First-principles data

| Crystal | Symmetry | Method | Remark | Result |
|---|---|---|---|---|
| ZrHf3O8 | No. 121 | PBEsol | - | highest Gamma-point phonon wavenumber of the calculated cell 706.9 cm^-1; HfO2–ZrO2 mixing energy (P42/nmc endmembers as reference) 0.666 meV/atom |
| L12 CuPt3 | No. 221 | HSE06 | - | highest Gamma-point phonon wavenumber of the calculated cell 221.2 cm^-1 |
| InGaAs2 | Cm | PBEsol | - | highest Gamma-point phonon wavenumber of the calculated cell 255.4 cm^-1; InAs–GaAs mixing energy (P63mc endmembers as reference) 7.813 meV/atom |
| Cu2La6SiGeSe14 | No. 143 | HSE06 | - | highest Gamma-point phonon wavenumber of the calculated cell 445.0 cm^-1; La3CuSiSe7–La3CuGeSe7 mixing energy (P63 endmembers as reference) 0.147 meV/atom |
| SbS2 | No. 12 | r²SCAN+D3(BJ) | - | highest Gamma-point phonon wavenumber of the calculated cell 478.0 cm^-1 |
| Hg3ZnS3Se | Pm | HSE06 | - | highest Gamma-point phonon wavenumber of the calculated cell 298.7 cm^-1 |
| RuHfI2Br4 | No. 12 | HSE06+D3 | - | highest Gamma-point phonon wavenumber of the calculated cell 251.6 cm^-1 |
| AlSiS | C2/m | optPBE-vdW | - | highest Gamma-point phonon wavenumber of the calculated cell 507.4 cm^-1 |
| WTa5 | No. 2 | EAM (force field) | - | highest Gamma-point phonon wavenumber of the calculated cell 177.3 cm^-1 |
| MnZn3N | P4/mmm | HSE06 | doubtful | highest Gamma-point phonon wavenumber of the calculated cell 550.3 cm^-1 |
| Au2AsPO8 | No. 5 | r2SCAN | - | highest Gamma-point phonon wavenumber of the calculated cell 1034 cm^-1; AuPO4–AuAsO4 mixing energy (C2/c endmembers as reference) 3.717 meV/atom |
| Ca2Al4Se3S5 | P1 | r2SCAN | - | highest Gamma-point phonon wavenumber of the calculated cell 503.4 cm^-1; CaAl2Se4–CaAl2S4 mixing energy (Cccm endmembers as reference) 8.825 meV/atom |
| high-pressure delta-divanadium pentoxide | - | PET-OMat-S+D3(BJ) (machine-learned potential) | - | highest Gamma-point phonon wavenumber of the calculated cell 906.5 cm^-1 |
| RbScZnBr3Cl3 | P1 | HSE06 | - | highest Gamma-point phonon wavenumber of the calculated cell 309.7 cm^-1; RbScZnBr6–RbScZnCl6 mixing energy (P312 endmembers as reference) 0.629 meV/atom |
| Ag2GeTe2S | No. 36 | r2SCAN | - | highest Gamma-point phonon wavenumber of the calculated cell 313.7 cm^-1; Ag2GeS3–Ag2GeTe3 mixing energy (Cmc21 endmembers as reference) 33.3 meV/atom |
| PbSn8Ge | No. 83 | WC | - | highest Gamma-point phonon wavenumber of the calculated cell 108.0 cm^-1 |